DFT results

1. Au₂ZnIn (P2₁/m, No. 11): DFT (r2SCAN) elastic constant C11 144 GPa, elastic constant C12 86.3 GPa, elastic constant C13 76.1 GPa, elastic constant C22 101 GPa, elastic constant C23 82.6 GPa, elastic constant C33 96.1 GPa
2. ScMg₂Au (P4mm, No. 99): DFT (r2SCAN) bare plasma frequency ω_pl 4.75 eV, √⟨v_F²⟩ 6.62 ×10⁵ m/s, λ × ρ_0 14.8 ×10⁻¹⁶ Ω m², ω_p,min 4.72 eV, maximum plasma energy ħω_p 4.80 eV, resistivity–mean free path product along the best axis 14.1 ×10⁻¹⁶ Ω m²
3. CuTeF₆ (Cc, No. 9): r²SCAN+U largest sphere-integrated spin magnetisation 0.77 μ_B, average spin splitting in the highest 1 eV of occupied states 0.067 eV, avg. spin splitting (CBM to CBM + 1 eV) 0.040 eV, E(best non-AM order) − E(best AM order) 0.0 meV per magnetic atom
4. trititanium pentoxide (P2/c, No. 13): r²SCAN+U modulus of elasticity in shear 79.3 GPa, E 209 GPa, Poisson's ratio (μ) 0.32, volumetric mass density 4.25 g/cm³, bulk modulus B 193 GPa, Ranganathan–Ostoja-Starzewski anisotropy index 0.13 [measured: Ti3O5 (monoclinic, C2/m): density = 4.24 g/cm³ (theoretical density)]
5. EuMnRhGe2 (I-4m2): DFT (r2SCAN) magnitude of e²qQ/h at the Ge site 34.6 MHz, highest zero-field quadrupole resonance frequency of the Ge nuclei 5.55 MHz
6. Y₆Cu₂Zn (Immm, No. 71): DFT (r2SCAN) Cu–Cu nearest-neighbor distance 2.38 angstrom, Y–Cu nearest-neighbor distance 2.79 angstrom, Y–Zn nearest-neighbor distance 3.04 angstrom
7. ZrCoCuSi2 (I-4m2): DFT (r2SCAN) average atomic basin volume of zirconium from Bader analysis 13.9 Å³, average atomic basin volume of cobalt from Bader analysis 12.9 Å³, average atomic basin volume of copper from Bader analysis 12.4 Å³, average atomic basin volume of silicon from Bader analysis 14.9 Å³
8. BaRhGa₆ (P4/mmm, No. 123): DFT (r2SCAN) principal EFG component V_zz at the Ba site 3.78 ×10²¹ V/m², Ba-site field-gradient asymmetry parameter 0.00, magnitude of e²qQ/h at the Ba site 21.6 MHz, highest zero-field quadrupole resonance frequency of the Ba nuclei 10.8 MHz, principal EFG component V_zz at the Rh site -0.15 ×10²¹ V/m², Rh-site field-gradient asymmetry parameter 0.00
9. Ti₄Nb₂In (C2/m, No. 12): DFT (r2SCAN) saturation magnetization 0.43 T, Fermi-level spin polarization 16 %
10. Ba₂MgZnSb₄ (I4̄m2, No. 119): r²SCAN+rVV10 magnitude of e²qQ/h at the Mg site 1.81 MHz, highest zero-field quadrupole resonance frequency of the Mg nuclei 0.543 MHz, principal EFG component V_zz at the Zn site -0.01 ×10²¹ V/m²
11. Pt₂ZnGa (P4/mmm, No. 123): DFT (r2SCAN) colour parameter L* 74, CIE 1976 a* coordinate 6, b* coordinate in CIELAB colour space 2, chroma in the CIE L*a*b* colour space 6
12. BiCr2TiO8 (Cmmm): r²SCAN+U Bi 6s PDOS at E_F (states/eV/Bi atom) 0.006, Bi 6p PDOS at E_F (states/eV/Bi atom) 0.009, Cr 3d PDOS at E_F (states/eV/Cr atom) 0.51, Ti 3d PDOS at E_F (states/eV/Ti atom) 0.056, O 2p PDOS at E_F (states/eV/O atom) 0.15